Calculated properties

Compound & System & Functional & Remark & Cu 2p3/2 binding energy (referenced to the Fermi level, calibrated to one measured line) [eV] & Cu 2p3/2 binding energy shift relative to the substrate peak [eV] \\
\hline
clean Cu(111) surface & surface Cu atom (bonded to 9 Cu, and to C of the adsorbate; 0.1 Å above the adsorbate-free surface's top heavy atom; one of 6 alike) beside the adsorbed product of the step W(CO)5* → W(CO)4* + CO* (earlier: W(CO)6 dissociates at its bond to CO), θ = 1.14 nm⁻² & PBEsol ΔSCF on r2SCAN+rVV10 geometries & its lab check passed, but had no case like this; the product may have lower forms & 932.97 & 0.16 \\